Simulation summary

We ran r2SCAN+U on chromium titanium oxide (CrTiO3) (Pna2_1, No. 33) and found that its magnetic moment is 0.00 μB per atom.

When ThTe4 (P4/mcc) is calculated with r2SCAN, for the best-conducting or the mean polarisation, the photon energy at which transitions between bands give an ε2 of 1 for the best-conducting or the mean polarisation is 1.06 eV.

When RhSiP (F-43m, No. 216) is calculated with DFT-PBEsol, the formation energy is -0.45 eV per atom.

When 1T-ZrTe2 (P-3m1, No. 164) is calculated with PBEsol with the coupling to phonons, the Sommerfeld coefficient γ is 3.80 mJ/(mol K²).

We ran DFT-HSE06 on copper mercury tin sulfide (Cu2HgSnS4) (I-42m, No. 121) and found that its magnetic moment is 0.00 μB per atom.

We ran DFT-r2SCAN on lithium barium copper silicide (Li3BaCu2Si2) (R-3m, No. 166) and found that its magnetic moment is 0.00 μB per atom.

We ran rev-vdW-DF2 on ThSbTe (P4/nmm) and found that its formation energy is -1.06 eV per atom.

When beryllium vanadium oxide (BeV2O6) (C2, No. 5) is calculated with r2SCAN+rVV10, the change of the mean refractive index with pressure is 25.32 10⁻³ per GPa, the largest stress-optic coefficient is 33.8 per TPa, the largest acousto-optic figure of merit for longitudinal sound is 23.22 10⁻¹⁵ s³/kg and the largest Brillouin figure n⁷p²/ρv is 895.8 10⁻⁹ m² s/kg.

We ran DFT-r2SCAN on the Sc-Os-In compound Sc2OsIn (P4/mmm, No. 123) and found that its phonon-limited resistivity at 300 K is 14.4 μΩ cm.

When Ca2ThP2Br2 (R-3m) is calculated with r2SCAN+rVV10, without spin-orbit coupling, averaged at 300 K, the mean hole mass is 1.16 mₑ.

We ran DFT-HSE06 on sodium cadmium arsenide (NaCdAs) (Pnma, No. 62) and found that its calculated least direct gap is 0.19 eV, its density is 5.09 g/cm³ and its energy above competing phases is -92 meV/atom.

When Sr2Re3O12Cl (P-1) is calculated with DFT-r2SCAN (remark: without LO-TO splitting), the highest zone-center phonon is 1025 cm⁻¹.